Simulation summary

We ran PBEsol+DMFT on CoPt8(100) (I4/mmm) (8.2 Å thick film) and found that its largest lasting moment of a d shell in the paramagnet is 1.714 μB, its largest instantaneous moment of a d shell is 1.963 μB and its mass enhancement of the quasiparticles is 1.868.